{"formula": "Si-substituted Zn₀.₆₇Mg₀.₃₃O in the rocksalt structure (cation-site occupancy: 4.17% Si, 4.17% compensating vacancies)", "case": "stress-free, one quasi-random Zn28Mg16Si2O48 cell", "xc": "r2SCAN+rVV10", "effective coordination number (ECN) of O": 5.4, "d_mean(O), bond length [Å]": 2.082}
{"formula": "rock salt-type ZnO:Na,Y (25% Na, 25% Y, relative to all cations)", "case": "stress-free, one quasi-random Zn24Na12Y12O48 cell", "xc": "r2SCAN+rVV10", "effective coordination number (ECN) of O": 5.0, "d_mean(O), bond length [Å]": 2.192}
{"formula": "polar Pca2₁ Hf₀.₅Zr₀.₅O₂ containing Tm on 6.25% of cation sites together with compensating O-site vacancies on 1.56% of O sites", "case": "stress-free, one quasi-random Hf15Zr15Tm2O63 cell", "xc": "r2SCAN+rVV10", "effective coordination number (ECN) of O": 3.4, "d_mean(O), bond length [Å]": 2.139}
{"formula": "Sr-doped antipolar o-Hf₀.₅Zr₀.₅O₂ (Pbca), Sr on 3.12% of cation sites, 1.56% compensating and 1.56% uncompensated V_O as fractions of O sites", "case": "stress-free, one quasi-random Zr16Hf15SrO62 cell", "xc": "r2SCAN+rVV10", "effective coordination number (ECN) of O": 3.3, "d_mean(O), bond length [Å]": 2.135}
{"formula": "P21/c monoclinic phase of HfO₂ with Y dopants on 6.25% of cation sites and P co-dopants on 6.25%", "case": "stress-free, one quasi-random Hf28Y2P2O64 cell", "xc": "r2SCAN+rVV10", "effective coordination number (ECN) of O": 3.0, "d_mean(O), bond length [Å]": 2.049}
{"formula": "P21/c monoclinic phase of HfO₂ with Al dopants on 12.5% of cation sites and Mo co-dopants on 6.25%", "case": "stress-free, one quasi-random Hf26Al4Mo2O64 cell", "xc": "r2SCAN+rVV10", "effective coordination number (ECN) of O": 3.1, "d_mean(O), bond length [Å]": 2.066}
{"formula": "Si+Ce co-substituted HfO₂ with the tetragonal P42/nmc structure (cation-site fractions: 3.12% Si, 3.12% Ce)", "case": "stress-free, one quasi-random Hf30SiCeO64 cell", "xc": "r2SCAN+rVV10", "remark": "the tetragonal cell is distorted, and is tetragonal only on average", "effective coordination number (ECN) of O": 3.2, "d_mean(O), bond length [Å]": 2.102}
{"formula": "polar Pca2₁ Hf₀.₅Zr₀.₅O₂ containing Al on 12.5% of cation sites together with compensating O-site vacancies on 3.12% of O sites", "case": "clamped to the polar phase's (111) plane at 0% biaxial strain, in its own lowest orientation, one quasi-random Hf14Zr14Al4O62 cell", "xc": "r2SCAN+rVV10", "remark": "the best-oriented polar phase is strongly distorted", "effective coordination number (ECN) of O": 3.1, "d_mean(O), bond length [Å]": 2.086}
{"formula": "layered hexagonal (held flat) Zn0.67Mg0.33O with Al on 12.5% of the cation sites and compensating vacancies on 6.25% of the cation sites", "case": "stress-free, one quasi-random Zn23Mg16Al6O48 cell", "xc": "r2SCAN+rVV10", "effective coordination number (ECN) of O": 4.3, "d_mean(O), bond length [Å]": 1.989}